Simulation summary

Crystal, Symmetry, System, Method, Remark, Result
anatase titania, "I4_1/amd, No. 141", "Mg_Ti-F_O pair, charge state 0, total spin 1/2, approximate point group C2v", HSE06 hybrid DFT, this charge is never the stable one, total spin population on the F atoms 0.00 electrons; total spin population on the Mg atoms 0.00 electrons; total spin population on the O atoms 1.05 electrons; total spin population on the Ti atoms -0.05 electrons
baddeleyite-type hafnium dioxide, -, "Ti_Hf-F_O pair, defect charge -1, spin quantum number 1, O lattice site coordinated to 3 Hf, ⟨d⟩ = 2.08 Å, point symmetry approx. C1", DD-PBE0 on HSE06 geometries, -, total spin population on the F atoms 0.04 electrons; total spin population on the Hf atoms 0.09 electrons; total spin population on the O atoms 0.23 electrons; total spin population on the Ti atoms 1.64 electrons
zinc-blende SiGe, F-43m, "interstitial F next to interstitial O, an ordered alloy, charge 0, spin 1/2, about Cs symmetry", r²SCAN on HSE06 geometries, this charge is never the stable one; sensitive to the k-mesh, total spin population on the F atoms 0.01 electrons; total spin population on the Ge atoms 0.61 electrons; total spin population on the O atoms 0.04 electrons; total spin population on the Si atoms 0.33 electrons